Computed values

formula; case; method; result
the second transition state in the aqueous oxidation of the Si-Si bond of Si(SiH3)3-SiH3 (a cluster model of silicon) by H2O2 with NH3; "3 further explicit waters, etchant at 1 mol/L, its parts already together, multistep oxidation; at this point: Si-O forms, Si-Si breaks and O-O breaks"; B3LYP-D4/C-PCM; "Si–Si(leaving group) distance 2.470 Å; imaginary-mode frequency νi (magnitude) 480 cm⁻¹; silicon–oxygen separation along the forming bond 2.539 Å; bond angle between the attacking and departing groups 42 degrees"
second intermediate in the aqueous cleavage of the Si-Si bond of SiH(OSiH3)(SiH3)-SiH3 (a cluster model of silicon's native oxide) by HF2⁻ with NH4⁺; "3 further explicit waters, etchant at 1 mol/L, its parts already together, associative path; at this point: with the bond broken and a new group on the center"; B3LYP-D4/C-PCM; "Si–Si(leaving group) distance 4.076 Å; new Si–F bond length 1.637 Å; ∠(new ligand–central atom–leaving group) 86 degrees"
second transition state in the aqueous cleavage of the Si-Si bond of SiF3-Si(GeH3)3 (a cluster model of SiGe) by water; "3 further explicit waters, in pure water, associative path; at this point: Si-Si breaks"; B3LYP-D4/C-PCM; "Si–Si(leaving group) distance 3.163 Å; imaginary-mode frequency νi (magnitude) 72 cm⁻¹"
first intermediate in the aqueous cleavage of the Si-Si bond of Si(OH)F-Si on an edge of a ten-atom cage cut from silicon and capped with H, as on a (100) face (a cluster model of silicon) by water (helped by H3PO4); "3 further explicit waters, etchant at 1 mol/L, associative path; at this point: adduct"; B3LYP-D4/C-PCM; Si–Si(leaving group) distance 2.362 Å
first intermediate of Si-Si bond rupture in the silicon model cluster SiH(SiH3)2-SiH3 by OH⁻ in water; "6 further explicit waters, etchant at 1 mol/L, associative path; at this point: adduct"; B3LYP-D4/C-PCM; "Si–Si(leaving group) distance 2.563 Å; new Si–O bond length 1.858 Å; ∠(new ligand–central atom–leaving group) 171 degrees"